First-principles data

With HSE06, we obtain for Ba$_2$BS$_6$ [P2$_1$/c, no. 14] a calculated bandgap of 3.24 eV.